DFT results

Within SevenNet-0+D3(BJ) (machine-learned potential), the (11-20) surface of CaHfO2F2 (R3m) (7.4 Å film) is found to have an E_surf of 0.9 J/m^2.

A (100)-oriented surface of MoRuGe₂ (No. 4) (9.8 Å slab) was studied in GGA-PBEsol, where its WF equals 4.6 eV.